Computed values

* SnGeSTe (R3m): PET-OMat-S (machine-learned potential) shear modulus (VRH average) 16.81 GPa, Young's modulus (Voigt–Reuss–Hill average) 42.46 GPa, elastic stiffness c11 66.67 GPa, elastic stiffness c12 21.52 GPa, elastic stiffness c13 21.72 GPa, elastic stiffness c33 29.02 GPa
* ordered Cs1.5Rb0.5O (R-3m, No. 166): SevenNet-l3i5+D3(BJ) (machine-learned potential) shear modulus (VRH average) 4.40 GPa, Young's modulus (Voigt–Reuss–Hill average) 11.96 GPa, elastic stiffness c11 25.43 GPa, elastic stiffness c12 11.99 GPa, elastic stiffness c13 8.99 GPa, elastic stiffness c33 18.08 GPa
* Ga6PAs5 (P3m1, No. 156): DFT (PBEsol) shear modulus (VRH average) 44.23 GPa, Young's modulus (Voigt–Reuss–Hill average) 110.1 GPa, elastic stiffness c11 136.9 GPa, elastic stiffness c12 46.65 GPa
* ordered Cd0.75Zn0.25Se0.75S0.25 (Pm, No. 6): DFT (PBE) shear modulus (VRH average) 17.96 GPa, Young's modulus (Voigt–Reuss–Hill average) 48.03 GPa, ΔH_mix relative to Cd3ZnSe4 (Pmm2) and Cd3ZnS4 (Pmm2) 2.878 meV atom⁻¹
* Li3AlGa2O6 (C2/m, No. 12): MACE-MPA-0 (machine-learned potential) shear modulus (VRH average) 87.63 GPa, Young's modulus (Voigt–Reuss–Hill average) 217.0 GPa, largest normal-mode wavenumber at the simulation cell's Brillouin-zone center 590.8 cm^-1, ΔH_mix relative to LiAlO2 (R-3m) and LiGaO2 (R-3m) 2.359 meV atom⁻¹
* ordered In0.5Sc0.25Al0.25N (P2/m, No. 10): PET-OMat-S+D3(BJ) (machine-learned potential) shear modulus (VRH average) 111.7 GPa, Young's modulus (Voigt–Reuss–Hill average) 282.1 GPa, largest normal-mode wavenumber at the simulation cell's Brillouin-zone center 634.5 cm^-1, Poisson's ratio (Hill) 0.263, longitudinal sound velocity vl (polycrystalline) 7.259 km s⁻¹, S-wave velocity of the polycrystalline material 4.114 km s⁻¹
* ScTiB4 (Immm): PET-OMat-S (machine-learned potential) shear modulus (VRH average) 227.0 GPa, Young's modulus (Voigt–Reuss–Hill average) 499.5 GPa, largest normal-mode wavenumber at the simulation cell's Brillouin-zone center 832.8 cm^-1, Poisson's ratio (Hill) 0.100, longitudinal sound velocity vl (polycrystalline) 11.21 km s⁻¹, S-wave velocity of the polycrystalline material 7.475 km s⁻¹
* Pb5S4Se (I4/mmm): DFT (LDA) shear modulus (VRH average) 32.76 GPa, Young's modulus (Voigt–Reuss–Hill average) 83.91 GPa, elastic stiffness c11 106.2 GPa, elastic stiffness c12 70.70 GPa, elastic stiffness c13 14.29 GPa, elastic stiffness c33 162.9 GPa
* Fe2PtNi (P4/mmm, No. 123): PET-OMat-S (machine-learned potential) shear modulus (VRH average) 89.96 GPa, Young's modulus (Voigt–Reuss–Hill average) 230.1 GPa, elastic stiffness c11 224.5 GPa, elastic stiffness c12 135.1 GPa, elastic stiffness c13 136.8 GPa, elastic stiffness c33 310.2 GPa
* Al3GaN4 (Pm): DFT (PBE) shear modulus (VRH average) 116.7 GPa, Young's modulus (Voigt–Reuss–Hill average) 290.2 GPa, Poisson's ratio (Hill) 0.244, Vickers hardness predicted by an empirical model 17.61 GPa, longitudinal sound velocity vl (polycrystalline) 9.361 km s⁻¹, S-wave velocity of the polycrystalline material 5.447 km s⁻¹
* AlIn5N6 (P31m, No. 157): DFT (PBE) shear modulus (VRH average) 61.57 GPa, Young's modulus (Voigt–Reuss–Hill average) 159.9 GPa, ΔH_mix relative to InN (P63mc) and AlN (P63mc) 20.64 meV atom⁻¹, Poisson's ratio (Hill) 0.299, Vickers hardness predicted by an empirical model 9.297 GPa, longitudinal sound velocity vl (polycrystalline) 5.824 km s⁻¹
* Nowotny–Juza LiZnP: DFT (r2SCAN) shear modulus (VRH average) 57.27 GPa, Young's modulus (Voigt–Reuss–Hill average) 135.0 GPa, elastic stiffness c11 138.7 GPa, elastic stiffness c12 35.57 GPa, elastic stiffness c44 61.41 GPa, Poisson's ratio (Hill) 0.178
* chalcopyrite CdSnP2 (I-42d, No. 122): DFT (PBE) shear modulus (VRH average) 28.93 GPa, Young's modulus (Voigt–Reuss–Hill average) 74.27 GPa, elastic stiffness c11 82.60 GPa, elastic stiffness c12 44.18 GPa, elastic stiffness c13 44.96 GPa, elastic stiffness c33 81.12 GPa
* ScInGe2O7 (C2, No. 5): MACE-MPA-0 (machine-learned potential) (remark: doubtful: the cell is unstable against strain in DFT) shear modulus (VRH average) 50.06 GPa, Young's modulus (Voigt–Reuss–Hill average) 133.6 GPa
* ordered BeCd0.5Zn0.5Te1.5Se0.5 (Cm, No. 8): PET-OMat-S (machine-learned potential) shear modulus (VRH average) 27.71 GPa, Young's modulus (Voigt–Reuss–Hill average) 70.01 GPa, largest normal-mode wavenumber at the simulation cell's Brillouin-zone center 480.5 cm^-1, ΔH_mix relative to Be2CdZnTe4 (Cm) and Be2CdZnSe4 (Cm) -6.850 meV atom⁻¹
* Ti2NbCN2 (Immm, No. 71): SevenNet-l3i5 (machine-learned potential) shear modulus (VRH average) 151.2 GPa, Young's modulus (Voigt–Reuss–Hill average) 384.7 GPa